DFT results

Cr3Si-type AlNb3 was studied in PBEsol+DMFT, where its largest persistent d-electron local moment in the paramagnet equals 0.194 μB, its largest instantaneous d-shell magnetic moment equals 1.744 μB and its effective mass enhancement equals 1.133.
Sn3Ru8FeSc6 (space group P-31m) (far pair) was studied in PBEsol+DMFT, where its largest persistent d-electron local moment in the paramagnet equals 1.989 μB and its largest instantaneous d-shell magnetic moment equals 2.356 μB.
Within PBEsol+DMFT, the (110) surface of CoPtCu2 (space group P4mm) (5.6 Å film) is found to have a largest persistent d-electron local moment in the paramagnet of 1.694 μB and a largest instantaneous d-shell magnetic moment of 1.900 μB.
L10 PtCo (space group P4/mmm) was studied in PBEsol+DMFT, where its largest persistent d-electron local moment in the paramagnet equals 1.417 μB and its largest instantaneous d-shell magnetic moment equals 1.852 μB.